crystal & space group & system & method & result \\
\hline
Na12Sr2Ca(CN2)9 & P-3m1 & (10-12) surface & DFT-r2SCAN & surface energy 1.09 J/m2 \\
AlSnF5 & P212121 & - & r2SCAN0 & theoretical least direct gap 7.03 eV; density 4.24 g/cm³; energy above competing phases 19 meV/atom \\